Computed values

When ordered In0.75Ga0.25P (P-43m, No. 215) is calculated with GGA-PBEsol, the electron effective mass is 0.06 mₑ.